[r2SCAN+rVV10] Ba₄O₃ (P4̄3m): number of electrons in occupied 5p states per Ba atom = 5.8, barycentre of the filled part of the Ba 5p band referenced to the valence band edge Ev = -13.67 eV, number of electrons in occupied 2p states per O atom = 5.3, barycentre of the filled part of the O 2p band referenced to the valence band edge Ev = -3.53 eV
[DFT-r2SCAN] MgIn8Sn2 (C2/m): number of electrons in occupied 5p states per Sn atom = 2.6, tin 5p band centre (filled states only, Fermi level at zero) = -2.96 eV